First-principles data

Formula	Symmetry	Theory	Result
C₂H₅O₃Re	No. 14	r2SCAN+rVV10	occupation n_5d per Re atom 4.0; DOS-weighted average of E − E_VBM over occupied Re 5d states -3.77 eV; occupation n_1s per H atom 0.7; DOS-weighted average of E − E_VBM over occupied H 1s states -3.58 eV; occupation n_2p per C atom 3.3; DOS-weighted average of E − E_VBM over occupied C 2p states -2.79 eV
Ba₂BiAs	No. 63	r2SCAN+rVV10	occupation n_5p per Ba atom 6.0; occupied Ba 5p band centre relative to EF -14.08 eV; occupation n_6s per Bi atom 1.8; occupied Bi 6s band centre relative to EF -10.43 eV; occupation n_6p per Bi atom 4.3; occupied Bi 6p band centre relative to EF -1.92 eV
Cu3NbSe2S2	Cmm2	r2SCAN	occupation n_3d per Cu atom 9.7; DOS-weighted average of E − E_VBM over occupied Cu 3d states -2.18 eV; occupation n_4d per Nb atom 4.2; occupation n_4p per Se atom 4.5; DOS-weighted average of E − E_VBM over occupied Se 4p states -3.10 eV; occupation n_3p per S atom 4.6
CaY2Mg	P4mm	r2SCAN	occupation n_4d per Y atom 2.2; occupied Y 4d band centre relative to EF -0.92 eV
RuBr₃ (ruthenium(III) bromide)	No. 193	r2SCAN+rVV10	occupation n_4d per Ru atom 6.9; occupied Ru 4d band centre relative to EF -2.42 eV; occupation n_4p per Br atom 5.2; occupied Br 4p band centre relative to EF -3.29 eV
Ta2Nb2Pd	I4/mmm	r2SCAN	occupation n_5d per Ta atom 3.8; occupied Ta 5d band centre relative to EF -2.34 eV; occupation n_4d per Nb atom 4.3; occupied Nb 4d band centre relative to EF -1.97 eV; occupation n_4d per Pd atom 9.1; occupied Pd 4d band centre relative to EF -4.26 eV
La₂NiFeO₆	No. 12	r2SCAN+U	occupation n_3d per Fe atom 5.6; occupied Fe 3d band centre relative to EF -6.47 eV; occupation n_2p per O atom 4.9; occupied O 2p band centre relative to EF -3.23 eV
Ag₈GaAl₂	No. 12	r2SCAN	occupation n_3p per Al atom 2.6; occupied Al 3p band centre relative to EF -3.71 eV
Ni₂AuAl	No. 123	r2SCAN	occupation n_3d per Ni atom 9.0; occupied Ni 3d band centre relative to EF -1.73 eV; occupation n_5d per Au atom 9.7; occupied Au 5d band centre relative to EF -4.76 eV; occupation n_3p per Al atom 2.5; occupied Al 3p band centre relative to EF -4.41 eV
Pb₄GeS₅	No. 79	r2SCAN+rVV10	occupation n_3p per S atom 4.6; DOS-weighted average of E − E_VBM over occupied S 3p states -2.86 eV
MgFe₂Mo₂O₈Cl₂	No. 12	r2SCAN+U	occupation n_3p per Cl atom 5.7; DOS-weighted average of E − E_VBM over occupied Cl 3p states -2.74 eV
Y₂ZnGa	No. 123	r2SCAN	occupation n_4p per Ga atom 2.4; occupied Ga 4p band centre relative to EF -1.89 eV
ZrSi₂ (zirconium disilicide)	No. 180	r2SCAN	occupation n_4d per Zr atom 3.3; occupied Zr 4d band centre relative to EF -2.08 eV; occupation n_3p per Si atom 2.7; occupied Si 3p band centre relative to EF -3.01 eV
MoNi₃P₂	No. 26	r2SCAN	occupation n_4d per Mo atom 5.6; occupied Mo 4d band centre relative to EF -3.19 eV; occupation n_3d per Ni atom 8.8; occupied Ni 3d band centre relative to EF -2.47 eV; occupation n_3p per P atom 3.7; occupied P 3p band centre relative to EF -5.82 eV
Tl₂BeF₄ (thallium fluoroberyllate)	No. 62	r2SCAN	occupation n_6s per Tl atom 1.8; DOS-weighted average of E − E_VBM over occupied Tl 6s states -1.66 eV; occupation n_6p per Tl atom 0.4; DOS-weighted average of E − E_VBM over occupied Tl 6p states -3.00 eV; occupation n_2p per F atom 5.6; DOS-weighted average of E − E_VBM over occupied F 2p states -2.61 eV
BaInAl	No. 62	r2SCAN	occupation n_5p per Ba atom 5.9; occupied Ba 5p band centre relative to EF -14.22 eV; occupation n_5s per In atom 1.2; occupied In 5s band centre relative to EF -5.89 eV; occupation n_5p per In atom 2.6; occupied In 5p band centre relative to EF -2.38 eV
Ga₂Al₂Sn	No. 127	r2SCAN	occupation n_5s per Sn atom 1.5; occupied Sn 5s band centre relative to EF -6.37 eV; occupation n_5p per Sn atom 2.2; occupied Sn 5p band centre relative to EF -3.43 eV
K₃In₂As₃	No. 64	r2SCAN+rVV10	occupation n_3p per K atom 6.0; DOS-weighted average of E − E_VBM over occupied K 3p states -14.45 eV; occupation n_5s per In atom 1.1; DOS-weighted average of E − E_VBM over occupied In 5s states -5.53 eV; occupation n_5p per In atom 1.8; occupation n_4s per As atom 1.6
AsIF₈	No. 15	r2SCAN+rVV10	occupation n_4s per As atom 0.6; DOS-weighted average of E − E_VBM over occupied As 4s states -10.46 eV; occupation n_4p per As atom 0.9; DOS-weighted average of E − E_VBM over occupied As 4p states -6.66 eV; occupation n_5p per I atom 3.0; DOS-weighted average of E − E_VBM over occupied I 5p states -2.95 eV
BiMg30VO32	P4/mmm	r2SCAN+U	occupation n_6s per Bi atom 1.8; DOS-weighted average of E − E_VBM over occupied Bi 6s states -11.47 eV; occupation n_6p per Bi atom 2.0; DOS-weighted average of E − E_VBM over occupied Bi 6p states -6.35 eV; occupation n_3d per V atom 3.6; DOS-weighted average of E − E_VBM over occupied V 3d states -3.14 eV
V₄O₇F₅	No. 1	r2SCAN+U	occupation n_3d per V atom 2.8; DOS-weighted average of E − E_VBM over occupied V 3d states -4.54 eV; occupation n_2p per O atom 4.6; DOS-weighted average of E − E_VBM over occupied O 2p states -3.62 eV; occupation n_2p per F atom 5.6; DOS-weighted average of E − E_VBM over occupied F 2p states -4.61 eV
Pr₂AlGe₆	No. 12	r2SCAN	occupation n_4p per Ge atom 2.7; occupied Ge 4p band centre relative to EF -3.46 eV
SrAcCrO₄	No. 107	r2SCAN+U	occupation n_3d per Cr atom 4.1; DOS-weighted average of E − E_VBM over occupied Cr 3d states -2.31 eV; occupation n_6d per Ac atom 1.1; DOS-weighted average of E − E_VBM over occupied Ac 6d states -3.24 eV; occupation n_5f per Ac atom 0.4; DOS-weighted average of E − E_VBM over occupied Ac 5f states -2.76 eV
GdAgOSe	No. 100	r2SCAN	occupation n_4d per Ag atom 9.8; DOS-weighted average of E − E_VBM over occupied Ag 4d states -3.79 eV; occupation n_5d per Gd atom 1.3; DOS-weighted average of E − E_VBM over occupied Gd 5d states -3.42 eV; occupation n_4f per Gd atom 7.1; DOS-weighted average of E − E_VBM over occupied Gd 4f states -3.95 eV
YMgAuGa	No. 216	r2SCAN	occupation n_4p per Ga atom 2.8; occupied Ga 4p band centre relative to EF -2.41 eV
K₃NaPa₂Te₆	No. 12	r2SCAN+rVV10	occupation n_3p per K atom 6.0; DOS-weighted average of E − E_VBM over occupied K 3p states -14.40 eV; occupation n_6d per Pa atom 2.5; occupation n_5f per Pa atom 1.8; DOS-weighted average of E − E_VBM over occupied Pa 5f states -0.68 eV; occupation n_5s per Te atom 1.7
C₁₂H₁₃Br₂OP	No. 9	r2SCAN+rVV10	occupation n_2p per O atom 4.9; DOS-weighted average of E − E_VBM over occupied O 2p states -1.97 eV; occupation n_4p per Br atom 5.1; DOS-weighted average of E − E_VBM over occupied Br 4p states -1.41 eV
MgV₆Ge₆	No. 191	r2SCAN	occupation n_3d per V atom 4.0; occupied V 3d band centre relative to EF -1.74 eV; occupation n_4s per Ge atom 1.5; occupied Ge 4s band centre relative to EF -8.91 eV; occupation n_4p per Ge atom 3.0; occupied Ge 4p band centre relative to EF -3.18 eV
Ba4NpZr3O12	Im-3m	r2SCAN+U	occupation n_4d per Zr atom 1.8; DOS-weighted average of E − E_VBM over occupied Zr 4d states -4.23 eV; occupation n_2p per O atom 5.0; DOS-weighted average of E − E_VBM over occupied O 2p states -3.28 eV
Ti₂CoGe₂	No. 12	r2SCAN	occupation n_3d per Ti atom 2.9; occupied Ti 3d band centre relative to EF -1.86 eV; occupation n_3d per Co atom 8.0; occupied Co 3d band centre relative to EF -1.95 eV; occupation n_4s per Ge atom 1.4; occupied Ge 4s band centre relative to EF -9.42 eV
C₃₀H₂₂N₂O₂S₄	No. 2	r2SCAN+rVV10	occupation n_2p per C atom 2.7; DOS-weighted average of E − E_VBM over occupied C 2p states -5.59 eV; occupation n_1s per H atom 0.7; DOS-weighted average of E − E_VBM over occupied H 1s states -6.03 eV; occupation n_2p per O atom 4.6; DOS-weighted average of E − E_VBM over occupied O 2p states -4.66 eV
CdBr₂ (cadmium(II) bromide)	No. 186	r2SCAN+rVV10	occupation n_4d per Cd atom 10; DOS-weighted average of E − E_VBM over occupied Cd 4d states -6.94 eV; occupation n_4p per Br atom 5.6; DOS-weighted average of E − E_VBM over occupied Br 4p states -1.37 eV